DFT results

- trigonal Ba2SrTi3O9 (P3m1, no. 156), (001) in-plane biaxial strain of -0.75%: rigid-ion Morse (force field) (remark: doubtful) energy relative to the unstrained cell 1.765 meV/atom, mean in-plane stress, positive in tension -2.989 GPa
- tetragonal Na2SrGeS4 (I-42m, no. 121), +3% strain along [001], no Poisson relaxation: DFT-r2SCAN energy relative to the unstrained cell 3.714 meV/atom, uniaxial stress, positive in tension 1.644 GPa
- rhombohedral MgZnO2 (R-3m, no. 166), -3% uniaxial deformation along [0001]: rigid-ion Morse (force field) energy relative to the unstrained cell 7.314 meV/atom, uniaxial stress, positive in tension -8.242 GPa
- monoclinic MgAlSe2I (P2/m, no. 10), +5.4% shear, axes [001] and [010]: PET-MAD-S 1.6 (machine-learned potential) energy relative to the unstrained cell 3.355 meV/atom, shear stress 0.721 GPa
- orthorhombic Bi2Al4O9 (Pbam, no. 55), ε_biax = +2% in the (001) plane, all other strains zero: PET-OMAD-S (machine-learned potential) energy relative to the unstrained cell 7.674 meV/atom, mean in-plane stress, positive in tension 4.598 GPa
- orthorhombic In2TeS (Ima2, no. 46), +6.75% shear, axes [100] and [010]: DFT-PBE energy relative to the unstrained cell 4.068 meV/atom, shear stress 0.625 GPa
- orthorhombic Hg2Zn3S4Se (Imm2, no. 44), +1.5% shear, axes [100] and [010]: PET-OMAD-S (machine-learned potential) energy relative to the unstrained cell 0.250 meV/atom, shear stress 0.229 GPa
- cubic perovskite BaSnO3, +1% uniaxial deformation along [111]: rigid-ion Morse (force field) energy relative to the unstrained cell 1.047 meV/atom, uniaxial stress, positive in tension 2.389 GPa